Computed values

C-doped BP (F-43m, 6.25% of B sites substituted, 2.7×10²¹ cm⁻³), periodic array of neutral dopants, at the undoped r2SCAN lattice, no spin-orbit coupling | r2SCAN (remark: not checked against measurements) | band velocity relative to the undoped band's (corrected for the array's band folding, at the Fermi surface) 0.97 | spectral weight kept by the unfolded band (at the Fermi surface) 81 % | share of the band on C (at the Fermi surface) 7.3 % | share of the band on the replaced atom before doping (at the Fermi surface) 2.3 %
GaN (P63mc) with P on 1.39% of the N sites (6.1×10²⁰ cm⁻³), periodic array of neutral dopants, at the undoped r2SCAN lattice, no spin-orbit coupling | r2SCAN (remark: not checked against measurements) | band velocity relative to the undoped band's (corrected for the array's band folding, conduction band, at the level that one electron per dopant would reach) 0.99 | spectral weight kept by the unfolded band (conduction band, at the level that one electron per dopant would reach) 98 % | share of the band on P (conduction band, at the level that one electron per dopant would reach) 0.5 % | share of the band on the replaced atom before doping (conduction band, at the level that one electron per dopant would reach) 0.9 %